formula; symmetry; method; mean distance between the phosphorus site and the 3 closest atoms [Å]
BaPtP2; P2/m; r2SCAN; 2.354